* CV2 (P-3m1): PBEsol+DMFT largest long-lived d-shell local moment in the paramagnetic state 0.095 Bohr magnetons, largest instantaneous d-electron local moment 1.770 Bohr magnetons, quasiparticle mass renormalisation 1.209
* ZnCu2Al2Se6 (P1): PBEsol+DMFT largest long-lived d-shell local moment in the paramagnetic state 0.032 Bohr magnetons, largest instantaneous d-electron local moment 0.430 Bohr magnetons, quasiparticle mass renormalisation 1.013
* CaCo2Ge2 (I4/mmm): PBEsol+DMFT largest long-lived d-shell local moment in the paramagnetic state 0.112 Bohr magnetons, largest instantaneous d-electron local moment 1.387 Bohr magnetons, quasiparticle mass renormalisation 1.282
* Ta2MoCrN4 (P-6m2): PBEsol+DMFT largest long-lived d-shell local moment in the paramagnetic state 0.717 Bohr magnetons, largest instantaneous d-electron local moment 2.040 Bohr magnetons, quasiparticle mass renormalisation 1.427
* FeBi2O6 (Pnnm), at 20 gigapascals: PBEsol+DMFT largest long-lived d-shell local moment in the paramagnetic state 1.328 Bohr magnetons, largest instantaneous d-electron local moment 1.909 Bohr magnetons, quasiparticle mass renormalisation 2.394
* TiFe4Zn (F-43m), +1.6% biaxial strain parallel to (110), zero out-of-plane strain: PBEsol+DMFT largest long-lived d-shell local moment in the paramagnetic state 1.016 Bohr magnetons, largest instantaneous d-electron local moment 2.003 Bohr magnetons, quasiparticle mass renormalisation 2.465
* HfMnAu6 (C2/m), under uniaxial strain of +3.6% in the [010] direction: PBEsol+DMFT largest long-lived d-shell local moment in the paramagnetic state 3.882 Bohr magnetons, largest instantaneous d-electron local moment 3.962 Bohr magnetons
* Fe4IrIn5 (P4/mmm): PBEsol+DMFT largest long-lived d-shell local moment in the paramagnetic state 1.622 Bohr magnetons, largest instantaneous d-electron local moment 2.189 Bohr magnetons, quasiparticle mass renormalisation 3.333
* HfFe2Al (Fm-3m), under uniaxial strain of +1% in the [110] direction: PBEsol+DMFT largest long-lived d-shell local moment in the paramagnetic state 0.461 Bohr magnetons, largest instantaneous d-electron local moment 1.721 Bohr magnetons, quasiparticle mass renormalisation 1.570
* MnCr2SnSe6 (R3), lattice parameters set to MnCr2GeSe6 values: PBEsol+DMFT largest long-lived d-shell local moment in the paramagnetic state 4.269 Bohr magnetons, largest instantaneous d-electron local moment 4.336 Bohr magnetons
* Mn6BGe2 (P-62m), under uniaxial strain of +0.5% in the [11-20] direction: PBEsol+DMFT largest long-lived d-shell local moment in the paramagnetic state 2.897 Bohr magnetons, largest instantaneous d-electron local moment 3.213 Bohr magnetons
* Co7Cu (Imm2): PBEsol+DMFT largest long-lived d-shell local moment in the paramagnetic state 0.822 Bohr magnetons, largest instantaneous d-electron local moment 1.610 Bohr magnetons, quasiparticle mass renormalisation 2.093
* Mn3CoIn4 (P4/mmm): PBEsol+DMFT largest long-lived d-shell local moment in the paramagnetic state 3.228 Bohr magnetons, largest instantaneous d-electron local moment 3.433 Bohr magnetons
* Hf2TiCrN4 (Imma), Imma order with 62% unlike pairs: PBEsol+DMFT largest long-lived d-shell local moment in the paramagnetic state 1.612 Bohr magnetons, largest instantaneous d-electron local moment 2.281 Bohr magnetons, quasiparticle mass renormalisation 3.072
* Heusler Ni2CuSn, (111) biaxial strain, ε = -3%: PBEsol+DMFT largest long-lived d-shell local moment in the paramagnetic state 0.049 Bohr magnetons, largest instantaneous d-electron local moment 0.924 Bohr magnetons, quasiparticle mass renormalisation 1.241
* Mg2ScNi9 (R-3m): PBEsol+DMFT largest long-lived d-shell local moment in the paramagnetic state 0.163 Bohr magnetons, largest instantaneous d-electron local moment 0.998 Bohr magnetons, quasiparticle mass renormalisation 1.729